Computed values

When CF on Si(100)-(2×1) with each dimer atom capped by a single H (coverage 0.85 per nm², reacted: its C on 2 Si, inserted into a surface bond, and in the surface 1 Si-Si bond opened) is calculated with r2SCAN+rVV10, the Bader charge of the adsorbate, summed over its original atoms is -1.51 e, the vacuum energy level shift on adsorption is 0.21 eV and the size of the Hirshfeld-partitioned spin moment on the adsorbed species is 0.65 μ_B.
We ran r2SCAN+rVV10 on HF adsorbate on a bare α-Al₂O₃(11̄02) slab (coverage 0.82 per nm², reacted: split into F (on Al) and H (on O), 1 F-H bond opened) and found that its Bader charge of the adsorbate, summed over its original atoms is -0.23 e and its vacuum energy level shift on adsorption is 0.29 eV.